Calculated properties

formula & symmetry & case & method & surface energy [J/m2] \\
\hline
LiCu3 & Pm-3m & (211) surface & DFT-r2SCAN & 1.39 \\